First-principles data

| Compound | Symmetry | Case | Functional | r_min(Be–Se), charge state q = 0 [Å] | Be displacement from the ideal lattice site, charge state 0 [Å] |
|---|---|---|---|---|---|
| MgZn7Se8 | F-43m | Be on Mg's site, an ordered alloy | DD-RSH-CAM | 2.26 | 0.01 |